When triclinic WAu9Sn2 (space group P1, No. 1) (intermediate pair) is calculated with r2SCAN (remark: doubtful: the reference from which the result counts may be unsound), the energy of the pair relative to the two isolated defects is -0.158 eV.

When the point defect Ti_In in hexagonal InGaAlN3 (space group P6_3mc, No. 186) (1 in every 8 substituted) is calculated with PBEsol (remark: doubtful), the substitution energy E_sub is -2.78 eV.

When hexagonal KCrO2(11-20) surface (space group P6_3/mmc, No. 194) (t_film = 4.6 Å) is calculated with PBEsol (remark: not the ground state), the surface energy σ is 1.12 J m-2.

When cubic Hf6Ga2N (space group Fm-3m, No. 225) is calculated with rMS-RPBEl, the formation enthalpy is -0.55 eV atom⁻¹.

When the (001) surface of CrIr4 (space group I4/m) (9.4 Å film) is calculated with PBEsol, the work function φ is 5.33 eV.

When tetragonal ScGeTaO6 (space group P4_2nm, No. 102) is calculated with SevenNet-0 (machine-learned potential), the lowest optical-branch frequency at the BZ center (negative for an imaginary mode) is 77.94 cm⁻¹.

When Os substituting for Fe in TiNbFe4 (space group F-43m) (1 in 16) is calculated with mBEEF (remark: doubtful), the DOS near EF (about ±0.4 eV) is 0.915 states/eV per atom, the spin polarisation near the Fermi level is -20.92 %, the net μ_spin per cell is 23.93 μ_B and the largest on-site spin moment is 2.336 μ_B.

When Li2CdSiSeS2Te (space group P1) is calculated with PBEsol, the density is 3.832 g/cm^3, the average nearest-neighbor distance is 2.321 Å, the mean Se–neighbor distance (4 nearest neighbors) is 2.509 Å and the mean S–neighbor distance (4 nearest neighbors) is 2.379 Å.

When rhombohedral VMoF6 (space group R-3, No. 148) is calculated with r2SCAN+rVV10, the largest on-site spin moment is 1.938 μ_B.

We ran r2SCAN+rVV10 on the point defect O_Cl (site 2 of 2) in rhombohedral Cu2SnCl6 (space group R3, No. 146) (1 in every 24 substituted) and found that its net μ_spin per cell is 0.997 μ_B and its largest on-site spin moment is 0.462 μ_B.

When the neutral point defect Te_i in trigonal SrRuTeO6 (space group P312, No. 149) (pure-element reservoirs, 27-atom supercell) is calculated with HSE06, the formation energy E_f is 4.26 eV.

When the point defect Ru_In in cubic Ni3In (space group Pm-3m, No. 221) (x_Ru = 25%) is calculated with MVS, the DOS near EF (about ±0.4 eV) is 0.853 states/eV per atom, the spin polarisation near the Fermi level is -48.96 %, the net μ_spin per cell is 6.855 μ_B and the largest on-site spin moment is 1.526 μ_B.